First-principles data

InZnAgSe3 [Cm], indium vacancy (V(In)); r2SCAN+rVV10 with HSE06 band edges (remark: further charges may be stable); unpaired electron number in the q = +1 state: 0.00; unpaired electron number in the q = -2 state: 1
Te2SO7 [Pmn21], chlorine substitutional on oxygen (Cl(O)), Wyckoff site 2a, (x, y, z) = (0, 0.71, 0.33), atomic chemical potentials minimizing the defect formation energy; r2SCAN+rVV10 with HSE06 band edges (remark: The perfect crystal gains by a distortion that a defect or a carrier set off in another calculation, so it is probably unstable at 0 K, and these numbers are for the undistorted form); formation energy with the Fermi level at midgap: 1.33 eV